GGA-PBEsol run on amorphous SiO2 with 4.1 OH per nm², band of the bend of CH bonded to two C and Ru (the 4th highest in wavenumber of 4 such; 6 modes per cell) at the reacting site before the step O-H* + O-Ru(C5H5)* → (O)2Ru* + CpH (earlier: RuCp2 binds at O-H and loses Cp as CpH), 1.5 nm² cell (remark: such values missed their lab check in r2SCAN+rVV10; one small patch, and a learned potential made the glass) finished: intensity-weighted mean harmonic frequency = 822 1/cm